Computed values

HfZr3Pb8 (Cm, No. 8) by DFT-PBEsol => mean bond length at the Zr site for 12-fold coordination 3.304 Å, mean bond length at the Hf site for 12-fold coordination 3.301 Å
Mg3Hf5Zr (Cm, No. 8) by DFT-PBEsol => mean bond length at the Zr site for 12-fold coordination 3.137 Å, mean bond length at the Hf site for 12-fold coordination 3.133 Å
Hf2ZrIr6Pt3 (C2/m, No. 12) by DFT-r2SCAN => mean bond length at the Zr site for 12-fold coordination 2.805 Å, mean bond length at the Hf site for 12-fold coordination 2.801 Å